First-principles data

* initially clean Mo(211) after adsorption of 16.5 S atoms per nm², 0.97 nm² cell: r²SCAN+rVV10 (remark: a rebuilt layer, which a real surface needn't reach; from a provisional projection; r2SCAN+rVV10's magnetism here may be an artefact) mean ICOHP of the intact back bonds to Mo before the modification (lifted surface Mo bonded to 4 S of the added atoms) -2.46 eV, mean ICOHP of the intact back bonds to Mo after the modification (lifted surface Mo bonded to 4 S of the added atoms) -1.90 eV